We ran optB88-vdW//r²SCAN+rVV10 on MoCl5 adsorbed on a full inhibitor layer of (dimethylamino)trimethylsilane (bound by SiMe3(NMe2) → SiC5H14N* + ½ H2; 2.0 per nm²) on bare W(110) (1.48 nm² cell) (remark: not checked against measurements; the inhibitors move aside, over an unknown barrier) and found that its molecular adsorption energy (negative if bound) is -5.38 eV.
We ran rev-vdW-DF2//r²SCAN+rVV10 on tetrakis(ethylmethylamido)hafnium adsorbed on a full inhibitor layer of butanethiol (bound by BuSH + OH* → C4H9S* + H2O; 3.3 per nm²), less one molecule per cell, on amorphous HfO$_2$ with 6.7 OH per 100 Å² of surface (1.19 nm² of surface per supercell) (remark: not checked against measurements; one patch of a glass that a learned potential made) and found that its molecular adsorption energy (negative if bound) is -1.02 eV.
When SnCl4 adsorbed on methylated a-SiO$_2$ slab modeling SiOCH, bearing 2.8 Si-CH$_3$ groups and 1.4 OH groups per nm² (1.45 nm² of surface per supercell) is calculated with optB88-vdW//r²SCAN+rVV10 (remark: not checked against measurements; one patch of a glass that a learned potential made; the slab may have a lower form), the molecular adsorption energy (negative if bound) is -0.66 eV.
When MoO2Cl2 adsorbed on a full inhibitor layer of thiophene (bound by thiophene → C4H4S*; 2.6 per nm²) on bare molybdenum(110) (1.54 nm² of surface per supercell) is calculated with optB88-vdW//r²SCAN+rVV10 (remark: not checked against measurements), the molecular adsorption energy (negative if bound) is -2.07 eV.
We ran rev-vdW-DF2//r²SCAN+rVV10 on CF3COOH adsorbed on bare copper(111) (0.88 nm² of surface per supercell) (remark: this method missed its lab check on desorption) and found that its molecular adsorption energy (negative if bound) is -0.40 eV.
When tetrakis(tert-butoxo)hafnium adsorbed on a full inhibitor layer of acetic acid (bound by AcOH → C2H3O2* + ½ H2; 7.6 per nm²), less one molecule per cell, on bare ruthenium(0001) (1.57 nm² of surface per supercell) is calculated with optB88-vdW//r²SCAN+rVV10 (remark: not checked against measurements), the molecular adsorption energy (negative if bound) is -1.01 eV.
When tetrakis(dimethylamido)hafnium adsorbed on a full inhibitor layer of trimethoxy(propyl)silane (bound by Si(nPr)(OMe)3 → SiC5H13O2* + CH3O*; 1.7 per nm²) on bare TiN(100) (1.78 nm² cell) is calculated with r²SCAN+rVV10 (remark: not checked against measurements; its electronic state is in doubt), the molecular adsorption energy (negative if bound) is -0.71 eV.
We ran ωB97M-V//r²SCAN+rVV10 on tricarbonyl(1,3-cyclohexadiene)ruthenium adsorbed on amorphous Ta$_2$O$_5$ with 4.7 OH per 100 Å² of surface (1.27 nm² of surface per supercell) (remark: not checked against measurements; one patch of a glass that a learned potential made; the slab has a lower form) and found that its molecular adsorption energy (negative if bound) is -1.15 eV.